Calculated properties

r²SCAN predicts that TaNi₁₂Si₃ (space group Im-3m) has a mean atomic volume of 10.8 Å³ per atom.

r²SCAN gives NbOsSb (space group Pnma) a mean atomic volume of 18.1 Å³ per atom.

r²SCAN predicts that Ti₂TaB₆ (space group R-3m) has a mean atomic volume of 8.7 Å³ per atom.

HSE06 predicts that CaBiNiTaO₆ (space group Pc) has a mean atomic volume of 12.1 Å³ per atom.

r²SCAN gives Ba₅Nb₁₆O₂₅ (space group I4/mmm) a mean atomic volume of 13.6 Å³ per atom.

r2SCAN+D4 predicts that LaSbTe (space group P4/nmm) has a mean atomic volume of 31.2 Å³ per atom.

r2SCAN+rVV10 predicts that LiZnGaSi₃S₃ (space group P2/m) has a mean atomic volume of 19.9 Å³ per atom.

r²SCAN predicts that K₂Ti₂Si₂O (space group I4/mmm) has a mean atomic volume of 25.2 Å³ per atom.

r²SCAN gives Sn₃Nb₅O₁₅ (space group Cm) a mean atomic volume of 14.1 Å³ per atom.

r²SCAN predicts that Co2OsGe4Te2 (space group Pc) has a mean atomic volume of 18.3 Å³ per atom.

r2SCAN+rVV10 predicts that MnPd15Se32 (space group P1) has a mean atomic volume of 21.7 Å³ per atom.

r2SCAN+U gives Sr₅Cu₂O₈ (space group I4/mmm) a mean atomic volume of 14.2 Å³ per atom.